Simulation summary

With r2SCAN+rVV10//rev-vdW-DF2, we obtain for the reaction W(CH2)(CH3)* → W(CH3)* + CH2* on W(110) (remark: the same calculation in rev-vdW-DF2 missed its lab check) a transition-state energy relative to the adsorbed reactant of 0.58 eV.
Calculations on the decomposition of surface-bound NBN to surface-bound BN and nitrogen adatom on Ru(0001) with rev-vdW-DF2 (remark: this method missed its lab check) yield a transition-state energy relative to the adsorbed reactant of 1.22 eV.
Calculations on the reaction AlH(CH3)I* → AlH(CH3)* + I* on Al-terminated θ-CuAl2(001) with r2SCAN+rVV10//rev-vdW-DF2 (remark: the same calculation in rev-vdW-DF2 missed its lab check; an earlier saddle may be higher) yield a transition-state energy relative to the adsorbed reactant of 0.27 eV and a transition-state energy relative to the gas-phase reactant of -1.79 eV.
Calculations on the ZnF(a) → Zn(a) + F(a) dissociation step on the Rh(111) facet with r2SCAN+rVV10//rev-vdW-DF2 (remark: the same calculation in rev-vdW-DF2 missed its lab check; the slab's lower magnetic state isn't used) yield a transition-state energy relative to the adsorbed reactant of 0.73 eV.
With optB88-vdW//rev-vdW-DF2, we obtain for the reaction cyclo[CH(SiCl2)CHCHCHCH]* → (Cp)* + SiCl2* on Ni/Si-terminated NiSi(010) (axes b < a < c) (remark: the same calculation in rev-vdW-DF2 missed its lab check) a transition-state energy relative to the adsorbed reactant of 1.01 eV.
Calculations on the elementary step CHCHO* + * → HCO* + CH* on Mo(321) with r2SCAN+rVV10//rev-vdW-DF2 (remark: the same calculation in rev-vdW-DF2 missed its lab check) yield a transition-state energy relative to the adsorbed reactant of 0.98 eV.
With rev-vdW-DF2, we obtain for the reaction Ir(MeCp)(chd)* → Ir(chd)* + (MeCp)* on Ir(111) precovered with 3.7 NH per nm² (1.61 nm² cell, chd: 1,3-cyclohexadiene) (remark: this method missed its lab check on clean surfaces' barriers; the search may have missed a lower arrangement of the layer; DFT didn't follow the whole path) a transition-state energy relative to the adsorbed reactant of 1.05 eV.
Calculations on the reaction IrH(PF3)2* → IrH(PF3)* + PF3* on Si-terminated IrSi(011) (axes b < a < c) with r2SCAN+rVV10//rev-vdW-DF2 (remark: the same calculation in rev-vdW-DF2 missed its lab check) yield a transition-state energy relative to the adsorbed reactant of 1.74 eV.
With optB88-vdW//rev-vdW-DF2, we obtain for dissociation of adsorbed cyclo[CH(SiI3)CHCHCHCH] into cyclo[CH(SiI2)CHCHCHCH]* and I* on Co/Si-terminated CoSi(100) (remark: the same calculation in rev-vdW-DF2 missed its lab check; the barrier may be too low, as DFT didn't follow the whole path) a transition-state energy relative to the adsorbed reactant of 0.14 eV and a transition-state energy relative to the gas-phase reactant of -2.15 eV.
With RPBE//rev-vdW-DF2, we obtain for the reaction SiClCH3* → CH3* + SiCl* on Si-terminated PtSi(011) (axes b < a < c) a transition-state energy relative to the adsorbed reactant of 1.06 eV.
Calculations on the reaction Ta(CH3O)(NH)* → Ta(NH)* + CH3O* on N-terminated ε-TaN(10-11) with optB88-vdW//rev-vdW-DF2 (remark: the same calculation in rev-vdW-DF2 missed its lab check) yield a transition-state energy relative to the adsorbed reactant of 0.92 eV.
With r2SCAN+rVV10//rev-vdW-DF2, we obtain for the surface reaction Mo(NH3)(CO)3(ads) → Mo(NH2)(CO)3(ads) + H(ads) on the Mo/N-terminated (001) plane of β-Mo2N (remark: the same calculation in rev-vdW-DF2 missed its lab check) a transition-state energy relative to the adsorbed reactant of 1.47 eV.
Calculations on the SiCl(a) → Cl(a) + Si(a) dissociation step on the Co(0001) facet with RPBE//rev-vdW-DF2 yield a transition-state energy relative to the adsorbed reactant of 0.75 eV.
Calculations on the reaction CHOH* → CH* + OH* on Al-terminated RuAl(100) with optB88-vdW//rev-vdW-DF2 (remark: the same calculation in rev-vdW-DF2 missed its lab check) yield a transition-state energy relative to the adsorbed reactant of 0.02 eV.
Calculations on the reaction CN* → C* + N* on Al-terminated Al3Ti(110) with optB88-vdW//rev-vdW-DF2 (remark: the same calculation in rev-vdW-DF2 missed its lab check) yield a transition-state energy relative to the adsorbed reactant of 0.91 eV.
Calculations on the reaction SiN(CH3)2(a) → N(CH3)2(a) + Si(a) on Mo3Si(110) (Si termination) with optB88-vdW//rev-vdW-DF2 (remark: the same calculation in rev-vdW-DF2 missed its lab check) yield a transition-state energy relative to the adsorbed reactant of 0.20 eV.
Calculations on TiNI2* dissociation into TiI2* and N* on the N/Ti-terminated TiN(100) surface with optB88-vdW//rev-vdW-DF2 (remark: the same calculation in rev-vdW-DF2 missed its lab check; a much lower path may exist) yield a transition-state energy relative to the adsorbed reactant of 3.54 eV.
Calculations on the reaction SiH3N(CH3)2* → SiH2N(CH3)2* + H* on Si-terminated ZrSi2(021) (axes c < a < b) with RPBE//rev-vdW-DF2 (remark: DFT didn't follow the whole path; the reactant is unbound in this method, so this means little) yield a transition-state energy relative to the adsorbed reactant of 0.20 eV.
Calculations on the reaction CH3CCH* → CH3CC* + H* on Si-terminated MnP-type RhSi(011) (axes b < a < c) with rev-vdW-DF2 (remark: this method missed its lab check) yield a transition-state energy relative to the adsorbed reactant of 1.18 eV and a transition-state energy relative to the gas-phase reactant of -0.91 eV.
Calculations on the decomposition of surface-bound CH3C(O)CHC(O)CH2O to surface-bound CH3C(O)CHC(O)CHO and hydrogen adatom on Cu(111) with rev-vdW-DF2 (remark: this method missed its lab check) yield a transition-state energy relative to the adsorbed reactant of 0.88 eV.
With rev-vdW-DF2, we obtain for the dissociation step *Al(CH3)3Cl → *Al(CH3)2Cl + *CH3 on the (110) facet of RhAl terminated by both Al and Rh (remark: this method missed its lab check; a pose with a barely broken bond is lower) a transition-state energy relative to the adsorbed reactant of 0.13 eV.
With RPBE//rev-vdW-DF2, we obtain for the cleavage of adsorbed HCO into adsorbed CO and one H adatom on the Si-terminated (021) face of TiSi2 in the C49 structure (lattice constants ordered a < c < b) a transition-state energy relative to the adsorbed reactant of 1.12 eV.
With optB88-vdW//rev-vdW-DF2, we obtain for the surface reaction AlClI3_ads → AlClI2_ads + I_ads on Al3Sc(111), Al/Sc termination (remark: the same calculation in rev-vdW-DF2 missed its lab check; further bonds break past the saddle) a transition-state energy relative to the adsorbed reactant of 0.25 eV.
With optB88-vdW//rev-vdW-DF2, we obtain for decomposition of surface-bound SiH2F2 to SiH2F* and F* on Ru/Si-terminated CsCl-type RuSi (110) (remark: the same calculation in rev-vdW-DF2 missed its lab check; it probably has a faster way to split) a transition-state energy relative to the adsorbed reactant of 1.13 eV and a transition-state energy relative to the gas-phase reactant of -0.30 eV.
Calculations on the reaction HMe-amd* → Me-amd* + H* on Ni-terminated δ-Ni2Si(100) (axes b < a < c) (HMe-amd: N,N'-dimethylacetamidine, Me-amd: N,N'-dimethylacetamidinate) with optB88-vdW//rev-vdW-DF2 (remark: the same calculation in rev-vdW-DF2 missed its lab check) yield a transition-state energy relative to the adsorbed reactant of 0.99 eV and a transition-state energy relative to the gas-phase reactant of -1.01 eV.
Calculations on the dissociation step *Al(CH2CHCH2)(CH3)2 → *Al(CH2CHCH2)(CH3) + *CH3 on the (110) facet of IrAl terminated by both Al and Ir with rev-vdW-DF2 (remark: this method missed its lab check; close to its periodic image, so may depend on the cell's size) yield a transition-state energy relative to the adsorbed reactant of 0.36 eV and a transition-state energy relative to the gas-phase reactant of -2.46 eV.
Calculations on Al(N(CH3)2)3* → Al(N(CH3)2)2* + N(CH3)2* on the Al/Ni-terminated NiAl(110) surface with r2SCAN+rVV10//rev-vdW-DF2 (remark: the same calculation in rev-vdW-DF2 missed its lab check) yield a transition-state energy relative to the adsorbed reactant of 0.75 eV and a transition-state energy relative to the gas-phase reactant of -2.01 eV.
Calculations on the reaction SiBr2CH3* → SiBrCH3* + Br* on Si-terminated HfSi(210) (axes b < c < a) with rev-vdW-DF2 (remark: this method missed its lab check) yield a transition-state energy relative to the adsorbed reactant of 0.07 eV.
Calculations on HCO(ads) → CO(ads) + H(ads) on hexagonal MoSi2(10-11) (Si termination) with RPBE//rev-vdW-DF2 (remark: the saddle has no imaginary mode on a rigid slab; a much lower path may exist; the saddle is mainly another motion than the bond's breaking) yield a transition-state energy relative to the adsorbed reactant of 0.93 eV.
With RPBE//rev-vdW-DF2, we obtain for the dissociation step *C2H5 → *CH3 + *CH2 on the (0001) facet of Ti5Si3 terminated by both Si and Ti (remark: its magnetic state may differ from rev-vdW-DF2's; the program warned about an electronic state) a transition-state energy relative to the adsorbed reactant of 1.22 eV.